{"formula": "Al3Sc (scandium trialuminide)", "sg": "Pm-3m", "case": "anti-site disordering, long-range order parameter S = 0.49, with 1 fully ordered and 0 fully disordered, static lattice, directionally averaged", "xc": "PBEsol + Kubo-Greenwood", "remark": "not checked against measurements", "ρ_0 [uOhm cm]": 87.5}
{"formula": "gas-phase dissociative electron attachment e⁻ + MoCpCl(CO) → MoCp(CO)⁻ + Cl", "xc": "r2SCAN-D4//ωB97X-D3(BJ)", "remark": "not checked against measurements; a ground state's spin is unsure", "thermochemical threshold E_th(0 K) [eV]": 3.73}
{"formula": "wurtzite AlN with 8.33% Mg and 8.33% Hf on the cation sublattice", "case": "zero pressure, single Al40Mg4Hf4N48 SQS realization, uniform (no nucleation or domain walls) switching through the layered hexagonal structure", "xc": "r2SCAN+rVV10", "volume per cation at the transition state [Å3]": 20.65, "c/a ratio at the saddle point": 1.299, "calculated E_g (at the transition state) [eV]": 2.6}
{"formula": "HfZrO4 (HZO)", "sg": "Pc", "case": "H-Al pair (H(i)–Al(Hf)), polar orthorhombic phase, Hf and Zr in alternate (001) planes, charge -2, C1 symmetry, local vibrational mode: the highest of 3", "xc": "HSE06 at r2SCAN's lattice", "harmonic frequency calculated in the 96-atom host supercell with one k-point [cm⁻¹]": 1524}
{"formula": "HfO2/SiO2 on Si(001) (model 2)", "case": "Si atom (bonded to 4 Si at 2.35 to 2.38 Å; 1.7 Å into the Si from the Si/SiO2 interface at the channel's lower face) in a stack", "xc": "PBEsol ΔSCF on HSE06 geometries", "remark": "atoms' shifts narrowly missed their lab check; one small model of the interface; the frozen core made Si's shifts 12% too large in test molecules", "Si 2p chemical shift from the average binding energy in the bulk-like region of the elemental Si [eV]": -0.13, "initial-state Si 2p core-level shift with respect to the average line position in the Si interior [eV]": -0.21, "Si 2p final-state shift vs. the mean BE inside the Si layer [eV]": 0.08}
{"formula": "bare TiN(100)", "case": "reaction SiMe3(OMe) → C4H11OSi* + H* (by C-H scission, on the surface's metal atoms; SiMe3(OMe) = methoxytrimethylsilane), 1.16 nm² cell, gas at 10 Pa", "xc": "transition-state theory on rev-vdW-DF2//r2SCAN+rVV10", "remark": "this method missed its lab check on sticking probabilities; assumes that the H is carried off; with estimated vibrations", "log10 of the net rate per site in s⁻¹ at 150 °C, ignoring competing reactions": -9.5, "log10 of the net rate per site in s⁻¹ at 250 °C, ignoring competing reactions": -8.1, "log10 of the net rate per site in s⁻¹ at 350 °C, ignoring competing reactions": -7.0, "log10 of the net rate per site in s⁻¹ at 450 °C, ignoring competing reactions": -6.3}
{"formula": "borophosphosilicate glass with three B and two P to 14 Si (modelled as Si28B6P4O75)", "case": "one Cl2 molecule, at one cell's bottleneck, in a ring of 8 Si, 1 P and 9 O atoms, centred 2.29 Å from the nearest atom of the undisturbed glass, closest contact Cl to O 2.68 Å", "xc": "transition-state theory on r2SCAN+rVV10", "remark": "not checked against measurements; the glass is a bond-switching model; bonds of the glass change; may hold only below about 10^5 Pa; a lower path may be missing; uncertain by an order of magnitude or more; a real film may be far more permeable", "log10 of that cell's dilute-gas permeability in mol/(m s Pa) at 25 °C": -50.4}
{"formula": "aqueous conversion of [RuOF4(OH)]⁻ (octahedral, singlet) to [RuOF4(OH)]⁻ (octahedral, triplet)", "xc": "PBE0-D3(BJ)/SMD//B3LYP-D4 with no outer waters", "remark": "not checked against measurements", "standard Gibbs energy change at 25 °C [kJ/mol]": 0.3}
{"formula": "amorphous HfO2 with 6.7 OH per 100 Å² of surface", "case": "reaction Mo(C6H6)2 → Mo(C6H6)* + C6H6, surface cell area 1.19 nm², p = 10 Pa", "xc": "transition-state theory on HSE06-D3(BJ)//r2SCAN+rVV10", "remark": "r2SCAN+rVV10 missed its lab check on sticking probabilities; a lower path may exist; a structure isn't fully relaxed; one patch of a glass that a learned potential made; the saddle covers only part of the step; the saddle may be that of another motion", "log10 of the reactive sticking probability at 250 °C": -9.0}
{"formula": "O vacancy in amorphous In–Zn–O with a cation ratio In:Zn of 1:1", "case": "O site with 2 In + 2 Zn neighbours, averaged over 4 sites", "xc": "HSE06", "remark": "a learned potential made the glass; probably too shallow; leaves out levels buried in the valence band; some of its traps are shallow in r2SCAN, and may ionise in a larger cell", "filled Kohn-Sham defect level relative to the conduction band minimum, charge 0 [eV]": -0.75}
{"formula": "clean ruthenium (0001) surface", "case": "reaction [C4H7O]* + Hf(NMe2)4 → NMe2* + [C4H7O]Hf(NMe2)3* (Hf(NMe2)4 = tetrakis(dimethylamido)hafnium) at a full inhibitor layer of butanal (bound by butanal → C4H7O* + ½ H2; 3.8 per nm²), 1.57 nm² of surface per supercell", "xc": "optB88-vdW//r2SCAN+rVV10", "remark": "not checked against measurements; from a constrained structure, not a true saddle", "TS energy relative to separated reactants [eV]": 0.57, "activation energy E_a referenced to the adsorbed state [eV]": 1.51}
{"formula": "the gas-phase dissociative ionization e⁻ + TeOF → TeO + F⁺ + 2 e⁻", "xc": "CCSD(T)//ωB97X-D3(BJ)", "remark": "not checked against measurements", "thermochemical threshold E_th(0 K) [eV]": 21.06}
{"formula": "SiO2 (amorphous, surface OH: 4.1 nm⁻²)", "case": "band of the Si-O stretch of OH bonded to Si (mixed with the motion of the slab's own bonds; the lower in wavenumber of 2 such; one mode per cell) at the reacting site before the step O-H* + Si2Cl6 → O-Si(SiCl3)Cl2* + HCl (SiCl3 = trichlorosilyl), computational cell 1.5 nm² in area", "xc": "rev-vdW-DF2", "remark": "not checked against measurements; one small patch, and a learned potential made the glass; less sure, as it couples to atoms that were held", "IR intensity per cell with the field normal to the surface [km/mol]": 1.5}
{"formula": "gas-phase reaction C6H5NH2 + SiCl(OSiH3)3 → HCl + Si(OSiH3)3(NHC6H5)", "case": "second reactant: a molecular model of a chloride; surface modeled: silica", "xc": "ωB97M-V//ωB97X-D3(BJ)", "remark": "not checked against measurements", "singlet TS enthalpy at 298 K with respect to the isolated reactants (step 2 of 2) [kJ/mol]": 2.3}
{"formula": "a single Co adatom on bare GaAs(110)", "xc": "r2SCAN+rVV10", "remark": "this method missed its lab check on metal adatoms; it lies within the top layers, so is no ordinary adatom", "adatom binding energy relative to the free atom (negative = bound) [eV]": -3.065}
{"formula": "structurally rearranged OH-functionalized amorphous InGaZnO4 surface following OH-to-F ligand exchange at 5.2 nm⁻²", "case": "periodic surface cell, 1.16 nm² in area", "xc": "r2SCAN+rVV10", "remark": "one patch of a glass that a learned potential made", "pre-modification mean Bader charge of surface In that becomes bonded to 3 added F [e]": 1.98, "q_In from Bader analysis, averaged over surface In with 3 bonded added F, after modification [e]": 2.07, "average initial length of the In–O back bonds left unbroken by the modification, for surface In atoms that bond to 3 added F [Å]": 2.211, "mean d(In–O) of intact back bonds, post-modification, surface In with 3 added F [Å]": 2.191}